Simulation summary

DFT (r2SCAN) run on V5TaSiC3 (space group P3m1) finished: magnetization M = 0.1 μ_B/atom